First-principles data

GGA-PBEsol predicts that Ta at the Σ5 (001) twist grain boundary in bcc Mo (1.01 solute atoms per nm²) (remark: the same calculation in r2SCAN missed its lab check) has a segregation energy from its most stable site in bulk Mo (negative if bound) (most stable site) of -0.04 eV.